Calculations on a neutral Nb vacancy in NbV4In (F-43m) (24-atom cell) with HISS yield an electronic DOS in a window of about ±0.4 eV centered on the Fermi energy of 0.680 states/eV per atom.
Calculations on a neutral H interstitial defect in Pt3B (P2221, no. 17) (periodic cell with 32 atoms) with v2-sregTM yield an electronic DOS in a window of about ±0.4 eV centered on the Fermi energy of 0.425 states/eV per atom.
With MS-PBEl, we obtain for a neutral Ti vacancy (site 2 of 2) in Ti3InS6 (P-3m1) (30-atom cell) an electronic DOS in a window of about ±0.4 eV centered on the Fermi energy of 0.256 states/eV per atom.
Calculations on substitutional Ta on the Ti site in Mo5Nb2Ti (I4/mmm, no. 139) (1 out of 4) with HSE06 yield an electronic DOS in a window of about ±0.4 eV centered on the Fermi energy of 0.596 states/eV per atom.
Calculations on Ga5N4As (R3m, no. 160) with AM05 yield an electronic DOS in a window of about ±0.4 eV centered on the Fermi energy of 0.105 states/eV per atom.
With HSE06, we obtain for YCoC (P42/mmc) an electronic DOS in a window of about ±0.4 eV centered on the Fermi energy of 0.214 states/eV per atom, a spin polarisation near the Fermi level of 21.71 % and a maximum site-projected spin moment of 1.855 μB.
Calculations on Ta substituting for Nb (12-fold site) in Nb2B3 (C2/c) (1 in 20) with SOGGA yield an electronic DOS in a window of about ±0.4 eV centered on the Fermi energy of 0.285 states/eV per atom.
Calculations on substitutional Cd on the Mg site in Zn3AuMg2 (R-3m, no. 166) (1 out of 8) with LDA yield an electronic DOS in a window of about ±0.4 eV centered on the Fermi energy of 0.237 states/eV per atom.
With PBEsol, we obtain for B1 HfC an electronic DOS in a window of about ±0.4 eV centered on the Fermi energy of 0.142 states/eV per atom.
Calculations on a neutral Ag monovacancy (site 1 of 3) in Ag12Ba (C2/m, no. 12) (periodic cell with 26 atoms) with r²SCAN+SOC yield an electronic DOS in a window of about ±0.4 eV centered on the Fermi energy of 0.273 states/eV per atom.
With r²SCAN, we obtain for a neutral Zn monovacancy in ZnAgPt2Sc4 (R-3m, no. 166) (periodic cell with 32 atoms) an electronic DOS in a window of about ±0.4 eV centered on the Fermi energy of 0.632 states/eV per atom.
With HSE06, we obtain for Cu2C3S3 (P-1, no. 2) an electronic DOS in a window of about ±0.4 eV centered on the Fermi energy of 0.129 states/eV per atom.
Calculations on a neutral Cr vacancy in CrAl (P4/nmm) (32-atom cell) with r²SCAN (remark: doubtful: the cells may be in different spin or electronic states, so their differences needn't come from the stated change) yield an electronic DOS in a window of about ±0.4 eV centered on the Fermi energy of 0.402 states/eV per atom.
Calculations on substitutional O on the N site (next to 5 Sc and 1 Ti) in TiSc3N4 (Cmmm, no. 65) (1 out of 16) with LDA+U yield an electronic DOS in a window of about ±0.4 eV centered on the Fermi energy of 0.208 states/eV per atom.
With PBEsol, we obtain for a neutral Ti-on-Au antisite defect in AgAuTi4 (P4/mmm, no. 123) (periodic cell with 24 atoms) an electronic DOS in a window of about ±0.4 eV centered on the Fermi energy of 0.909 states/eV per atom.
Calculations on a neutral native In interstitial in In3La10Sb3 (P-62m, no. 189) (periodic cell with 32 atoms) with r²SCAN yield an electronic DOS in a window of about ±0.4 eV centered on the Fermi energy of 0.940 states/eV per atom.
With r²SCAN, we obtain for a neutral Cd monovacancy in CdSiAs2 (P-4m2, no. 115) (periodic cell with 32 atoms) an electronic DOS in a window of about ±0.4 eV centered on the Fermi energy of 0.247 states/eV per atom.
Calculations on substitutional Zn on the Cu site in CuPt3Ca3 (Cmcm, no. 63) (1 out of 6) with optPBE-vdW yield an electronic DOS in a window of about ±0.4 eV centered on the Fermi energy of 0.400 states/eV per atom.
With r²SCAN+D3(BJ)-ATM, we obtain for VNbS5 (P21/m, no. 11) an electronic DOS in a window of about ±0.4 eV centered on the Fermi energy of 0.380 states/eV per atom.
Calculations on substitutional Ta on the Ti site in Ti2ZrTe6 (P-31m, no. 162) (1 out of 6) with HSE12s yield an electronic DOS in a window of about ±0.4 eV centered on the Fermi energy of 0.270 states/eV per atom.
Calculations on Pd4PtNb (Cmmm, no. 65) with optB88-vdW yield an electronic DOS in a window of about ±0.4 eV centered on the Fermi energy of 0.735 states/eV per atom.
With HSE06, we obtain for Al2ZrHf5C2 (Amm2, no. 38) an electronic DOS in a window of about ±0.4 eV centered on the Fermi energy of 0.419 states/eV per atom.
With optB88-vdW, we obtain for PtTiS2Te2 (P1, no. 1) an electronic DOS in a window of about ±0.4 eV centered on the Fermi energy of 0.276 states/eV per atom.
Calculations on a neutral Rh-on-Co antisite defect (site 1 of 2) in Al6Ni3Co2Rh (Amm2, no. 38) (periodic cell with 24 atoms) with BEEF-vdW yield an electronic DOS in a window of about ±0.4 eV centered on the Fermi energy of 0.466 states/eV per atom.